Calculated properties

At the WC level, RuFe5Pt2 in Cmmm shows a DOS within ~0.2 eV of E_F of 1.345 states/eV per atom, a spin polarization near E_F of -9.07 % and a maximum site-projected spin moment of 2.754 Bohr magnetons.
At the SCAN level, BaRhAgAs2 in I-4m2 (-1.5% biaxial strain in the (001) plane) shows a DOS within ~0.2 eV of E_F of 0.731 states/eV per atom.
According to PBE, ordered WGe0.5Si1.5 in Amm2 (-2.25% biaxial strain in the (001) plane, other dimensions held) (remark: doubtful) has a DOS within ~0.2 eV of E_F of 0.118 states/eV per atom.
At the PBE level, Cr2GaCuSe6 in R3 (-0.5% uniaxial strain along [0001]) shows a DOS within ~0.2 eV of E_F of 0.349 states/eV per atom, a spin polarization near E_F of 52.79 % and a maximum site-projected spin moment of 2.757 Bohr magnetons.